DFT results

Mg2AgB3 (space group Cmcm) by r²SCAN => formation enthalpy -0.10 eV atom⁻¹
ordered Sr1.5Ca0.5MnO4 (space group P4mm) by r2SCAN+U => formation enthalpy -2.74 eV atom⁻¹
HgAsO3 (space group P-31m) by r2SCAN+rVV10 => formation enthalpy -1.09 eV atom⁻¹
Mg2CuGa4 (space group P4/mmm) by r²SCAN => formation enthalpy -0.06 eV atom⁻¹